[PET-MAD-S 1.6 (machine-learned potential)] Ag2HgGeTe4 in #82, Cd substitutional on Hg (Cd_Hg), 1 in 4: ΔE_sub = -0.73 eV
[r2SCAN-L] Y-Ag-Ga compound Y3Ag3Ga8 in #12, Zr substitutional on Y (Zr_Y) (17-fold site), 1 in 6 (remark: doubtful: it includes the strain energy of another functional's geometry): ΔE_sub = 1.23 eV
[r2SCAN+SOC] In5AlP4Sb2 in #1, Ge substitutional on P (Ge_P) (site 2 of 4), 1 in 8: ΔE_sub = 1.34 eV
[DFT (r2SCAN)] SnGeSb4Te8, Bi substitutional on Te (Bi_Te) (site 1 of 4) in a sheet, 1 in 16: ΔE_sub = 1.16 eV
[hybrid DFT (HSE06)] Nb-Au compound NbAu2 in #191, Mg substitutional on Au (Mg_Au), 1 in 18: ΔE_sub = -0.02 eV
[DFT (PBEsol)] W-Ru-Ir compound W2Ru3Ir3 in #6, Pd substitutional on Ir (Pd_Ir) (site 3 of 3), 1 in 12: ΔE_sub = 0.68 eV
[hybrid DFT (HSE06)] TlSnCl3 in R3c, Se substituting for Cl, 1 in 18 (remark: doubtful: it includes the strain energy of another functional's geometry): ΔE_sub = 2.22 eV
[DFT (PBEsol)] Pb7S4Se3 in #12, P substitutional on Se (P_Se) (site 2 of 2), 1 in 9: ΔE_sub = 1.79 eV
[DFT (r2SCAN)] TiTa2Si2 in P4/mbm, Sb substituting for Si, 1 in 12: ΔE_sub = 2.76 eV
[DFT (PBEsol)] SrMg9Y2 in C2/m, Cd substituting for Mg (site 2 of 3), 1 in 27: ΔE_sub = -0.46 eV
[DFT (r2SCAN)] Y2Sc3AlN6 in C2, Zr substituting for Sc (site 2 of 3), 1 in 12: ΔE_sub = 0.02 eV
[rVV10] NbWS2Se2 in #156, I substitutional on Se (I_Se) (site 3 of 4), 1 in 16: ΔE_sub = -0.06 eV
[DFT-LDA] Mg3Cd3Se2Te4 in #156, Zn substitutional on Mg (Zn_Mg) (site 2 of 3), 1 in 9 (remark: doubtful: it includes the strain energy of another functional's geometry): ΔE_sub = 1.00 eV
[DFT (PBEsol)] Sc-Rh-Pt compound Sc3RhPt3 in #148, Au substitutional on Rh (Au_Rh) (14-fold site), 1 in 4: ΔE_sub = -0.22 eV
[r2SCAN+rVV10] γ-TaNO, Re substitutional on Ta (Re_Ta) (next to 3 N and 3 O), 1 in 12 (remark: doubtful: it includes the strain energy of another functional's geometry): ΔE_sub = 5.57 eV
[r2SCAN+rVV10] Mn5Si3-type Zr5Si3 in #193, Mn substitutional on Si (Mn_Si), 1 in 12: ΔE_sub = 2.85 eV